outward diffusion of Cl at the Al-terminated RuAl(100) surface, 1.4 Cl atoms/nm², from its most stable site up to 2.15 Å deep to that on the surface by rev-vdW-DF2 (remark: not checked against measurements; a host atom moved far off its site; a lower route may have been missed; the saddle leads to a state with a displaced host atom) -> overall energy barrier without zero-point correction 0.85 eV, shift in activation energy due to zero-point vibrations -0.01 eV, pre-exponential factor at 300 °C 3.8e+12 s⁻¹